First-principles data

compound; symmetry; system; theory; remark; result
Sn2S3Se; Pm; sheet, 2 layers; PBE+D3(BJ); -; ionization potential 6.35 eV
(010) ordered Mg₀.₈Cd₀.₂O surface; No. 71; t_film = 8.7 Å; GGA-PBEsol; -; surface energy 0.81 J/m²
(010) ordered CoP₀.₅As₀.₅ surface; No. 31; t_film = 10.4 Å; GGA-PBE; doubtful: it includes the strain energy of another functional's geometry; surface energy 1.65 J/m²
ordered Cd₀.₅Zn₀.₅O; No. 156; neutral vacancy on the O sublattice (VO) (next to 1 Cd and 3 Zn), 32-atom cell, chemical potentials of the pure elements; r²SCAN; -; formation energy 3.66 eV
cesium calcium bromide (CsCaBr₃); No. 194; (101̄0) slab, t_film = 20.0 Å; LDA; -; electron affinity 2.27 eV
(100) ordered In₀.₄Al₀.₆P surface; No. 44; t_film = 4.0 Å; GGA-PBEsol; -; surface energy 0.71 J/m²
(010) ordered PtGe₀.₅Si₀.₅ surface; No. 26; t_film = 12.0 Å; GGA-PBEsol; -; work function 4.71 eV
CrFeAs; P4/nmm; -; MACE-MPA-0 (machine-learned potential); -; elastic constant C44 65.05 GPa